Computed values

PBEsol run on BaSr5Se2Te4 [C2/m] (remark: doubtful) finished: electron effective mass = 0.36 m_e
LDA run on Cs2KCl3 [P-3m1] finished: electron effective mass = 0.39 m_e
sX-LDA run on RbHI2 [I4/mcm] finished: electron effective mass = 0.70 m_e
r2SCAN run on MgSnHg2S4 [I-42m] finished: electron effective mass = 0.47 m_e
vdW-DF-cx run on ScAgO2 [P63/mmc], under biaxial strain of -1% in the (0001) plane finished: electron effective mass = 0.55 m_e
MGGAC run on Ba3MoS6 [C2/m] (remark: doubtful) finished: electron effective mass = 0.49 m_e
PBEsol run on barium hexafluoronickelate(IV) (BaNiF6) [R-3] finished: electron effective mass = 2.99 m_e
PBEsol run on ScHfNO2 [I212121] finished: electron effective mass = 0.60 m_e